transition-state theory on optB88-vdW//r²SCAN+rVV10 predicts that the reaction SiMe2(C2H4CF3)(NMe2) → C7H15F3NSi* + H* (by C-H scission, on the surface's metal atoms; SiMe2(C2H4CF3)(NMe2) = (dimethylamino)dimethyl(3,3,3-trifluoropropyl)silane) on bare (100) face of TiN (1.16 nm² cell, gas at 10 Pa) (remark: r2SCAN+rVV10 missed its lab check on sticking probabilities; assumes that the H is carried off) has a log₁₀ of the net reaction rate per surface site (s⁻¹) at 150 °C, side reactions ignored of -5.0, a log₁₀ of the net reaction rate per surface site (s⁻¹) at 250 °C, side reactions ignored of -4.8, a log₁₀ of the net reaction rate per surface site (s⁻¹) at 350 °C, side reactions ignored of -4.6 and a log₁₀ of the net reaction rate per surface site (s⁻¹) at 450 °C, side reactions ignored of -4.5.
transition-state theory on optB88-vdW//r²SCAN+rVV10 predicts that the reaction MoOF3* + H2 → MoHF3(OH)* on hydroxylated monoclinic ZrO2(-111), with 4.5 bridging OH per nm², carrying the product of O-H* + MoOF4 → O-MoOF3* + HF (1.33 nm² cell, gas at 10 Pa) (remark: not checked against measurements; includes a rearrangement of the surface; the product can fall back, so it assumes a further step that takes 1 s; with estimated vibrations) has a log₁₀ of the net reaction rate per surface site (s⁻¹) at 150 °C, side reactions ignored of -15.9, a log₁₀ of the net reaction rate per surface site (s⁻¹) at 250 °C, side reactions ignored of -15.0, a log₁₀ of the net reaction rate per surface site (s⁻¹) at 350 °C, side reactions ignored of -14.5 and a log₁₀ of the net reaction rate per surface site (s⁻¹) at 450 °C, side reactions ignored of -14.1.
r²SCAN+rVV10 predicts that the reaction MoO2Cl2 → MoOCl2* + O* at a full inhibitor layer of butanethiol (bound by BuSH → C4H9S* + ½ H2; 6.1 per nm²), less one molecule per cell, on clean (110) facet of W (1.48 nm² cell) (remark: the reference layer relaxed to a lower form) has a length of the reacting Mo–O bond in the transition-state structure of 2.62 Å, a length of the reacting Mo–W bond in the transition-state structure of 3.28 Å and a length of the reacting O–W bond in the transition-state structure of 2.02 Å.
transition-state theory on ωB97M-V//r²SCAN+rVV10 gives bis(ethylbenzene)molybdenum adsorbed on amorphous SiO2 with 4.1 Si-CH3 per nm² (1.45 nm² cell, gas at 10 Pa) (remark: not checked against measurements; one patch of a glass that a learned potential made; the slab may have a lower form) a base-10 logarithm of the equilibrium fractional coverage of the intact adsorbate at 250 °C, without reactions of -6.8.
optB88-vdW//r²SCAN+rVV10 predicts that tricarbonyl(trimethylenemethane)ruthenium adsorbed on a full inhibitor layer of butanethiol (bound by BuSH + OH* → C4H9S* + H2O; 4.1 per nm²), less one molecule per cell, on amorphous MoO3 with 4.1 OH per nm² (a model of molybdenum's native oxide) (1.46 nm² cell) (remark: not checked against measurements; one patch of a glass that a learned potential made) has an energy change on adsorption of the intact molecule (negative if bound) of -1.06 eV.
r²SCAN+rVV10 gives (cyclopentadienyl)tris(dimethylamido)hafnium adsorbed on a full inhibitor layer of 1,2,4-triazole (bound by triazole + OH* → C2H2N3* + H2O; 4.2 per nm²) on amorphous HfO2 with 6.7×10¹⁴ OH/cm² (1.19 nm² cell) (remark: one patch of a glass that a learned potential made) a shortest distance from the molecule's Hf to an inhibitor's N of 2.68 Å, a height of the precursor's Hf relative to the undisturbed layer's topmost non-H atom of 1.6 Å and a Bader charge of the adsorbate of 0.03 e.
r²SCAN+rVV10 predicts that the reaction MoOCl4 → MoOCl3* + Cl* on amorphous InGaZnO4 with 6.9×10¹⁴ OH/cm² (1.16 nm² cell) (remark: this method missed its lab check on barriers; a higher saddle may lie on the way; one patch of a glass that a learned potential made; other bonds change too; the slab has a lower form) has an E_TS relative to the separated reactants of -2.12 eV.
transition-state theory on ωB97M-V//r²SCAN+rVV10 (no better than guessing on published processes) gives the initial uptake of bis(acetylacetonato)dicarbonylruthenium with no inhibitor on (100)-oriented Si substrate (2×1, every dimer atom bonded to one H) relative to an amorphous SiO2 substrate (4.1 OH/nm²) (precursor at 10 Pa) (remark: r2SCAN+rVV10 missed its lab check on sticking probabilities; first steps on ideal surfaces, not a film's selectivity; one patch of a glass that a learned potential made; the limits are for a further step that takes 1 s or no time; the slab has a lower form; this approach missed its lab check on selectivity; uptake on H-terminated Si may be too low; uptake on SiO2 is rough) a lower limit on log10 of the uptake rate on H-terminated Si normalized to that on SiO2 at 150 °C of -11.3 and a log10 uptake rate ratio (H-terminated Si/SiO2, 150 °C, upper bound) of -6.7.